Computed values

An O atom (bonded to 1 In, 1 Ga and 1 Zn; 3.00 Å from the defect) at interstitial H (charge +1; as a hydroxyl; nearest metals In at 2.5 Å, Zn at 2.5 Å, Zn at 2.7 Å, Zn at 2.7 Å and In at 2.7 Å) in amorphous InGaZnO4 generated with a cooling rate of 270 K/ps was studied in HSE06 on r2SCAN geometries (remark: such values missed their lab check; a learned potential made the glass), where its quadrupole coupling C_Q of ¹⁷O equals 5.39 MHz.